crystal	space group	method	ΔH_mix relative to Bi₃CuSiSe₇ (P63) and Bi₃CuGeSe₇ (P63) [meV/atom]
Bi6Cu2SiGeSe14	P3	r²SCAN	0.214